Calculated properties

Calculations on SiMe3Cl adsorbed on amorphous Al2O3 with 7.2 F per nm² (coverage 0.90 per nm², intact) with r2SCAN+rVV10 (remark: one small patch, and a learned potential made the glass; the surface is metastable, as it has a lower form) yield a min. d(Cl–Al), adsorbate Cl to surface Al of 2.46 angstrom, a largest Si-Cl bond length change, adsorbed minus free molecule of 0.096 angstrom and a largest Si-C bond length change, adsorbed minus free molecule of -0.015 angstrom.